Crystal; Symmetry; Theory; Result
hexagonal Ba5Os3O15Cl; P6_3cm, no. 185; r2SCAN shifted to the HSE06 gap; "theoretical onset above band gap 0.15 eV; onset of direct absorption at 10 per μm 4.44 eV; direct absorption at 589 nm 0.00 per μm; efficiency of an ideal solar cell 0.5 μm thick by direct absorption 9.0 %"
rhombohedral K3CeCl6; R-3, no. 148; r2SCAN+U shifted to the HSE06 gap; "refractive index at 589 nm (across c) 1.51; refractive index at 589 nm (along c) 1.50"
monoclinic PdTeSe2; P2/c, no. 13; r2SCAN; states at the Fermi level 0.51 per eV per atom
tetragonal YAg2Sn2; I4/mmm, no. 139; r2SCAN; "states at the Fermi level per eV per atom of its element (Y 4d) 0.52; states at the Fermi level per eV per atom of its element (Ag 4d) 0.035; states at the Fermi level per eV per atom of its element (Sn 5s) 0.025; states at the Fermi level per eV per atom of its element (Sn 5p) 0.21"
tetragonal TiRhPd2; P4/mmm, no. 123; r2SCAN; "electrons per atom (filled shells, Ti 3d) 2.7; band centre from the Fermi level (filled shells, Ti 3d) -2.43 eV; electrons per atom (filled shells, Rh 4d) 8.3; band centre from the Fermi level (filled shells, Rh 4d) -2.43 eV; electrons per atom (filled shells, Pd 4d) 9.2; band centre from the Fermi level (filled shells, Pd 4d) -3.36 eV"
monoclinic Hf2RhGe; P2_1/m, no. 11; r2SCAN; states at the Fermi level 0.74 per eV per atom
Ni3Ir2; R-3m; r2SCAN; "permittivity at 633 nm (ε1) -16; permittivity at 633 nm (ε2) 29"
rhombohedral Li3Cu2Ge2; R-3m, no. 166; r2SCAN; "unscreened plasma energy of free electrons 5.92 eV; least unscreened plasma energy over polarisations 5.32 eV; lowest plasmon 15.42 eV; plasmonic quality −ε1/ε2 at 633 nm 0.96; sunlight absorbed by an opaque piece 35 %; daylight through a 10 nm film 52 %"
KGaAsH; P3m1; r2SCAN shifted to the HSE06 gap; "refractive index at 589 nm (across c) 3.29; refractive index at 589 nm (along c) 2.40"
rhombohedral Na4YNp3Se8; R-3m, no. 166; r2SCAN+rVV10; "energy above hull 1 meV/atom; cohesive energy 4.63 eV/atom; density 6.02 g/cm³"
L21 Co2HfSn; -; r2SCAN; "colour CIELAB (L*) 76; colour CIELAB (a*) 2; colour CIELAB (b*) 4; colour CIELAB (C*) 4"
cubic Ni3CoSe4; P-43m, no. 215; r2SCAN; volume 18.6 Å³/atom
cubic TlTe2O6; Fd-3m, no. 227; r2SCAN; "colour CIELAB (L*) 21; colour CIELAB (a*) 34; colour CIELAB (b*) -14; colour CIELAB (C*) 36"
rhombohedral Hf3VFe8; R3m, no. 160; r2SCAN; "magnetisation 0.96 T; spin polarisation at Fermi level -27 %"
monoclinic Y3Co4Ga2; C2/m, no. 12; r2SCAN; "shear modulus 32.8 GPa; Young's modulus 88.0 GPa; Poisson ratio 0.34; density 6.48 g/cm³; hydrostatic bulk modulus 90.3 GPa; universal anisotropy index 2.8"
triclinic SrCaCr(PO4)2; P-1, no. 2; r2SCAN+U; "elastic constant (C24) -0.6 GPa; elastic constant (C25) -4.8 GPa; elastic constant (C26) 26.0 GPa; elastic constant (C34) 3.6 GPa; elastic constant (C35) 4.0 GPa; elastic constant (C36) 7.2 GPa"